Calculated properties

At the rev-vdW-DF2//r2SCAN+rVV10 level, the reaction Sc* + F* + HNMe2(g) → Sc(NMe2)* + HF(g) at a top Sc atom (originally bonded to 6 F) on ScF₃(100) surface at a six-coordinate site (surface unit cell of 1.62 nm²) (remark: not checked against measurements) shows an energy change on ligand uptake of 1.16 eV.

At the RPBE//r2SCAN+rVV10 level, the reaction Y* + F* + Ga(NMe2)3(g) → Y(NMe2)* + GaF(NMe2)2(g) at a top Y atom (originally bonded to 3 O and 3 F) on F-terminated bixbyite Y₂O₃(111) (3.1 F nm⁻²) (surface unit cell of 1.94 nm²) (remark: not checked against measurements) shows an energy change on ligand uptake of 1.69 eV.

According to r2SCAN+rVV10, the reaction Mg(CH3)* + F* + Al(CH3)3(g) → Mg(CH3)2* + AlF(CH3)2(g) at a top Mg atom (originally bonded to 3 O and 3 F) on fluorinated MgO(111), with 13.1 F per nm² (surface unit cell of 1.22 nm²) (remark: not checked against measurements) has an energy change on ligand uptake of 1.14 eV.

At the r2SCAN+rVV10 level, the reaction Sn(tfac)3* + F* + Htfac(g) → Sn(tfac)4* + HF(g) (tfac = trifluoroacetylacetonate) at a top Sn atom (originally bonded to 5 O and 1 F) on fluorinated rutile SnO2(110), with 9.3 F per nm² (1.29 nm² cell) (remark: not checked against measurements; a state may be metastable; crowded by its periodic images; sensitive to the slab's thickness; the last uptake includes an O atom's return to its site) shows an energy change on ligand uptake of 1.28 eV.

According to r2SCAN+rVV10, the reaction Hf(HCOO)3* + F* + HCOOH(g) → Hf(HCOO)4* + HF(g) at a top Hf atom (originally bonded to 6 F) on amorphous HfOF₂ (surface unit cell of 1.39 nm²) (remark: not checked against measurements; one site of one small amorphous model) has an energy change on ligand uptake of -0.02 eV.

According to RPBE//r2SCAN+rVV10, the reaction CaH* + F* + SiH4(g) → CaH2* + SiH3F(g) at a top Ca atom (originally bonded to 7 F) on CaF2(111) (1.52 nm² cell) (remark: not checked against measurements) has an energy change on ligand uptake of 1.33 eV.

At the RPBE//r2SCAN+rVV10 level, the reaction Mn* + Cl* + HI(g) → MnI* + HCl(g) at a top Mn atom (originally bonded to 5 Cl) on MnCl₂ (101̄4) (surface unit cell of 1.58 nm²) (remark: not checked against measurements) shows an energy change on ligand uptake of 0.02 eV.

At the HSE06-D3(BJ)//r2SCAN+rVV10 level, the reaction Hf(OCH3)* + F* + Si(CH3)3(OCH3)(g) → Hf(OCH3)2* + SiF(CH3)3(g) at a top Hf atom (originally bonded to 6 F) on HfF₄ (1̄11) (surface unit cell of 1.78 nm²) (remark: not checked against measurements; a state may be metastable) shows an energy change on ligand uptake of -0.27 eV.

According to RPBE//r2SCAN+rVV10, the reaction Co* + Cl* + HBr(g) → CoBr* + HCl(g) at the added Co atom (originally bonded to 4 Cl) on CoCl₂(101̄4) carrying one additional CoCl₂ formula unit (surface unit cell of 1.49 nm²) (remark: not checked against measurements; its electronic state is in doubt) has an energy change on ligand uptake of -0.13 eV.

According to HSE06-D3(BJ)//r2SCAN+rVV10, the reaction Y* + F* + Hacac(g) → Y(acac)* + HF(g) at the added Y atom (originally bonded to 6 F) on YF₃(010) carrying one additional YF₃ formula unit (surface unit cell of 1.66 nm²) (remark: not checked against measurements) has an energy change on ligand uptake of -0.48 eV.

According to ωB97M-V//r2SCAN+rVV10, the reaction AlH* + F* + SiH4(g) → AlH2* + SiH3F(g) at a top Al atom (originally bonded to 6 F) on α-AlF₃(011̄2), six-coordinated site (surface unit cell of 1.92 nm²) (remark: not checked against measurements) has an energy change on ligand uptake of 1.15 eV.

At the ωB97M-V//r2SCAN+rVV10 level, the reaction La(acnac)* + Hacnac(g) → La(acnac)2* + H* (on O) (acnac = 4-iminopent-2-en-2-olate) at a top La atom (originally bonded to 6 O) on clean hexagonal La₂O₃(0001) surface (surface unit cell of 1.20 nm²) (remark: not checked against measurements; crowded by its periodic images) shows an energy change on ligand uptake of -1.90 eV.

At the r2SCAN+rVV10 level, the reaction Cd* + F* + H2(g) → CdH* + HF(g) at a top Cd atom (originally bonded to 7 F) on CdF₂ (111) (surface unit cell of 1.50 nm²) (remark: not checked against measurements; a state may be metastable) shows an energy change on ligand uptake of 1.49 eV.

According to RPBE//r2SCAN+rVV10, the reaction Hf* + F* + Htfac(g) → Hf(tfac)* + HF(g) (tfac = trifluoroacetylacetonate) at a top Hf atom (originally bonded to 6 F; already out on the surface, 6.3 Å from its lattice site) on fluorinated m-HfO₂(1̄11) with 18.3 F/nm² (rebuilt surface structure, A_cell = 1.31 nm²) (remark: not checked against measurements; the surface has many rebuilt forms, and lower ones may exist; the surface is metastable, as it has a lower form) has an energy change on ligand uptake of 0.55 eV.

At the ωB97M-V//r2SCAN+rVV10 level, the reaction Ga(hfac)* + Hhfac(g) → Ga(hfac)2* + H* (on O) at a top Ga atom (originally bonded to 3 O) on bare β-Ga2O3(010) (1.37 nm² cell) (remark: not checked against measurements; a state may be metastable; crowded by its periodic images; the surface is metastable, as it has a lower form) shows an energy change on ligand uptake of -2.35 eV.

According to rev-vdW-DF2//r2SCAN+rVV10, the reaction Ga* + F* + Ga(NMe2)3(g) → Ga(NMe2)* + GaF(NMe2)2(g) at a top Ga atom (originally bonded to 3 N and 3 F) on GaN(0001) with three F for every four top Ga atoms (surface unit cell of 1.40 nm²) (remark: not checked against measurements; the polar slab has an unscreened field) has an energy change on ligand uptake of -0.79 eV.